{"compound": "Hg2InSe(110) slab", "space_group": "C2/m, monoclinic", "system": "7.8 Å thick film", "method": "hybrid DFT (HSE06)", "VBM depth below vacuum [eV]": 4.86}
{"compound": "MgAu4Zn2Al", "space_group": "R-3m", "method": "r2SCAN+rVV10", "DOS within ~0.4 eV of E_F [states/eV per atom]": 0.242}
{"compound": "ordered Hf0.5Ti0.5WO4", "space_group": "Imm2, orthorhombic", "system": "V(W)^{0} center (site 1 of 2), 36-atom host supercell, chemical potentials taken from the elemental phases", "method": "DFT (r2SCAN)", "E_form [eV]": -0.46}
{"compound": "K2Ag2GeSe4", "space_group": "Fddd", "method": "PET-OMAD-S (machine-learned potential)", "formation energy from the elements [eV atom⁻¹]": -0.60}
{"compound": "Cr3Al4(100) slab", "space_group": "I4/mmm, tetragonal", "system": "7.5 Å thick film", "method": "DFT-PBEsol", "remark": "doubtful", "E_surf [J m⁻²]": 2.40}
{"compound": "rhombohedral BiFeO3", "space_group": "R3c", "system": "Pd substituting for Fe, 1 in 6", "method": "hybrid DFT (HSE06)", "remark": "doubtful", "calculated largest energy gap near the Fermi level [eV]": 1.274}
{"compound": "Zr3GaN", "space_group": "Cmcm, orthorhombic", "method": "MACE-MPA-0 (machine-learned potential)", "Debye temperature from elastic constants [K]": 426.3}
{"compound": "SrLaAuGe(110) slab", "space_group": "F-43m, cubic", "system": "5.3 Å thick film", "method": "HISS+SOC", "remark": "doubtful: it includes the strain energy of another functional's geometry", "E_surf [J m⁻²]": 0.59}
{"compound": "Y8SnSb3Te4", "space_group": "R-3m", "system": "neutral Y vacancy (next to 3 Sb and 3 Te), 32-atom cell, from the pure elements", "method": "hybrid DFT (HSE06)", "remark": "doubtful: it includes the strain energy of another functional's geometry", "E_form [eV]": 1.98}
{"compound": "SrAg6Sn2", "space_group": "P4/mmm, tetragonal", "method": "DFT (r2SCAN)", "DOS within ~0.4 eV of E_F [states/eV per atom]": 0.282}
{"compound": "Ta5Ru", "system": "(010) film, about 14 Å thick ({110} on the underlying cubic axes)", "method": "DFT (LDA)", "DOS within ~0.2 eV of E_F [states/eV per atom]": 0.863}
{"compound": "InAl2As3", "space_group": "P1, triclinic", "system": "Al(In)^{0} center (site 2 of 2), 24-site supercell", "method": "hybrid DFT (HSE06)", "calculated largest energy gap near the Fermi level [eV]": 1.910, "calculated gap between the highest occupied and lowest unoccupied levels [eV]": 1.910}
{"compound": "SnNi2SeS2", "space_group": "C2/m, monoclinic", "method": "SevenNet-l3i5 (machine-learned potential)", "bulk modulus [GPa]": 39}
{"compound": "Au5Ag2In3", "space_group": "C2/c, monoclinic", "method": "DFT (r2SCAN)", "formation energy from the elements [eV atom⁻¹]": -0.13}
{"compound": "InSb", "space_group": "Cmcm, orthorhombic", "system": "Mn(In) center (site 1 of 2), with 16.7% manganese", "method": "PBEsol+DMFT", "largest local d moment surviving at long times in the paramagnet [μ_B]": 4.109, "largest equal-time local magnetic moment of any d shell [μ_B]": 4.169}
{"compound": "PbCd3SSe3", "space_group": "Pmm2", "system": "neutral Se vacancy (next to 3 Cd and 1 Pb), 32-atom cell, from the pure elements", "method": "DFT (LDA)", "remark": "doubtful: it includes the strain energy of another functional's geometry", "E_form [eV]": 2.52}
{"compound": "Sc5Ag4In", "space_group": "P4/mmm", "method": "PET-OMAD-S (machine-learned potential)", "elastic stiffness coefficient c44 [GPa]": 51.94, "polycrystalline Poisson's ratio ν (Hill average)": 0.333, "longitudinal wave velocity of the polycrystalline aggregate [km/s]": 4.357, "shear sound speed (polycrystalline) [km/s]": 2.182, "Debye temperature from elastic constants [K]": 269.4}
{"compound": "SrSn2Se3", "space_group": "P-3m1, trigonal", "system": "As(Se) center (next to 6 Sn), 1 out of 12", "method": "DFT (LDA)", "remark": "doubtful", "net μ_spin per cell [μ_B]": 0.019, "highest spin moment of any atom [μ_B]": 0.002}
{"compound": "ordered In0.75Ga0.25Te", "space_group": "Cm, monoclinic", "method": "r2SCAN+D3(BJ)", "atomic volume [Å^3/atom]": 34.5}
{"compound": "ordered Mg0.25Zn0.75S", "space_group": "Cm, monoclinic", "system": "Ga(Zn) center (site 1 of 3), 1 out of 12", "method": "DFT-PBEsol", "remark": "doubtful: the moment doesn't fit the electron count, so bands are partly filled on this k-mesh", "net μ_spin per cell [μ_B]": 0.627, "highest spin moment of any atom [μ_B]": 0.149}
{"compound": "Ti6Pt7Al16", "space_group": "Fm-3m", "system": "Ag substituting for Pt (site 1 of 2), 1 in 7", "method": "SCAN", "remark": "doubtful: it includes the strain energy of another functional's geometry", "ΔE_sub [eV]": 3.62}
{"compound": "Zr6AuGa", "space_group": "Pm-3, cubic", "system": "Si(Ga) center, 1 out of 4", "method": "hybrid DFT (HSE06)", "ΔE_sub [eV]": -0.26}
{"compound": "HfTa4VC4", "space_group": "P2/m", "system": "neutral Ta vacancy (site 1 of 2), 30-atom cell", "method": "hybrid DFT (HSE06)", "DOS within ~0.4 eV of E_F [states/eV per atom]": 0.283}
{"compound": "V4Pt5Au", "space_group": "P4/mmm, tetragonal", "method": "r2SCAN+SOC", "calculated E_g [eV]": 0.00}